At the r2SCAN+U level, the (100) surface plane of MnTiSiO5 (C2/c) shows a VBM depth below vacuum of 6.90 eV.